Computed values

bare GaSb(110), etch step *SbH + HBr(g) → Br (on 1 Ga) + *SbH-H (HBr splitting its H-Br bond; once the site has reacted with 1 HBr), 1.58 nm² cell
functional: r2SCAN+rVV10
length of the new antimony–hydrogen bond in the reaction product: 1.75 Å